DFT results

[optB88-vdW//rev-vdW-DF2] the reaction SiH3N(CH3)2* → SiH2N(CH3)2* + H* on Ru/Si-terminated CsCl-type RuSi(110) precovered with 14.4 Si per nm², 0.97 nm² cell (remark: the same calculation in rev-vdW-DF2 missed its lab check on clean surfaces' barriers; the surface itself rearranges; it binds differently on the clean surface): transition-state destabilisation relative to the clean surface, both energies referenced to the gas (positive = less stable) = 1.96 eV
[r2SCAN with HSE06 band edges + a polaron self-interaction correction] ferroelectric LiTaO3, Br_O center, optimal growth conditions for doping, Br at -1.73 eV and O at -4.2 eV on a chemical-potential scale where the pure elements are 0 (remark: not checked against measurements): E_form at the VBM (q = 0) = 3.78 eV
[PBEsol + harmonic transition-state theory on rescaled r2SCAN geometries and vibrations] one bromine atom introduced into the amorphous WSi2 structure, average over simulation cells, without tunneling correction (remark: not checked against measurements; a site's energy may be too low, if the glass itself settled; a most stable site has a host atom moved to another place, and a lower one may have been missed; mostly host atoms move at a saddle, so the prefactor is poor; leaves out a cell with no converged saddle; for H in metallic glasses such barriers are mostly above the measured ones; a learned potential made the glass; may be off by several orders of magnitude): log10 diff. coeff. (m²/s) at 25 °C = -73.0, log10 diff. coeff. (m²/s) at 100 °C = -59.7, log10 diff. coeff. (m²/s) at 400 °C = -36.2
[RPBE] Pt (Fm-3m), V_Pt-Sn_Pt associate, in the lowest-energy configuration along its migration path (remark: the same calculation in PBEsol missed its lab check): relaxation volume ΔV_rel = -2.6 Å^3
[B2GP-PLYP-D3(BJ)//ωB97X-D3(BJ)] gaseous MgCp2(OH2), name: aquabis(cyclopentadienyl)magnesium (remark: not checked against measurements; more diffuse functions might bind the anion more): adiabatic electron affinity (rearranged anion) = 0.14 eV, vertical detachment energy of the rearranged negative ion = 0.14 eV
[r2SCAN+rVV10] free-standing (-111) slab of monoclinic (P21/c) Hf0.5Zr0.5O2 with 6 cation layers, Hf and Zr in alternate planes, 2×1 cell, bare, doped with 2 Y for Hf and 1 O vacancy per 88 Å² cell, dopants in the second cation layer (remark: not checked against measurements; includes a move of the O vacancy to the surface): mean change on doping in the bond vectors of cation layer 1, counted from the face near the dopants = 0.46 Å, mean change on doping in the bond vectors of cation layer 2, counted from the face near the dopants = 0.27 Å, mean change on doping in the bond vectors of cation layer 3, counted from the face near the dopants = 0.11 Å, mean change on doping in the bond vectors of cation layer 4, counted from the face near the dopants = 0.05 Å, mean change on doping in the bond vectors of cation layer 5, counted from the face near the dopants = 0.02 Å, mean change on doping in the bond vectors of cation layer 6, counted from the face near the dopants = 0.01 Å
[r2SCAN+rVV10] ZnF2(110), reaction Zn(dmae)2* → Zn vacancy + Zn(dmae)2(g) (dmae = 2-dimethylaminoethoxide) at a top Zn atom (originally bonded to 5 F), 1.65 nm² cell (remark: not checked against measurements; a state may be metastable): E_des of the etch product = 5.45 eV
[r2SCAN on r2SCAN+rVV10 geometries] free-standing (-111) slab of monoclinic (P21/c) Hf0.5Zr0.5O2 with 6 cation layers, Hf and Zr in alternate planes, bare, 2 Sc on Hf sites and 1 O vacancy per 44 Å² cell, dopants in the outermost cation layer (remark: the same calculation in r2SCAN+rVV10 missed its lab check): Sc dopant segregation energy from the center of the film (negative favors segregation) = -0.673 eV per Sc
[HSE] fluorite CaF2, Co_i center, Δμ_i = 0 for all elements, relative to the elemental phases (remark: a lower state may be missing; a hybrid suits this metal reservoir poorly; not checked against measurements): E_form at the VBM (q = -1) = 14.12 eV, E_form at the VBM (q = -3) = 31.66 eV
[GGA-PBEsol] polar orthorhombic (Pca21) Hf0.5Zr0.5O2 with Mg on 6.25% of the cation sites and compensating vacancies on 3.12% of the O sites, (001) film at -2% biaxial strain, one quasi-random Hf15Zr15Mg2O62 cell, uniform polarization reversal through the tetragonal structure (remark: the same calculation in r2SCAN+rVV10 missed its lab check; real films switch at far lower fields): intrinsic coercive field for forward switching, from the steepest slope of the energy path = 7.8 MV/cm, backward intrinsic coercive field (maximum-slope estimate from the switching path) = 6.9 MV/cm
[HSE] monoclinic ZrO2 (P21/c), Ir on Zr's site, charge -2, spin 1/2, about C1 symmetry, nucleus: Zr with 7 O at 2.06 to 2.29 Å and 1 Ir at 2.83 Å, 2.83 Å from the atom with the most spin (remark: hardly checked against measurements for such a metal; this charge is never the stable one; the isotropic part is numerically unsure by about 3 MHz; the isotropic part lacks core polarization): ⁹¹Zr isotropic hyperfine coupling constant = 2.68 MHz
[HSE] carbon on the oxygen site near the interface of a-HfO2 on a-InGaZn4O7, at a depth of 0.2 Å in amorphous HfO2 from interface 1 (remark: one site in one model; a metastable level; includes a wider rearrangement of the stack; an unsure charge correction; its depth differs with its charge; this method missed its lab check): (+5/+4) charge transition level above the a-InGaZn4O7 VBM = 1.40 eV